DFT results

Formula; Space group; Method; Enthalpy of formation [eV/atom]
CaMgSe2; R3m; DFT-LDA; -1.6
LiCuGa2SeS3; Cm; GGA-PBEsol; -0.8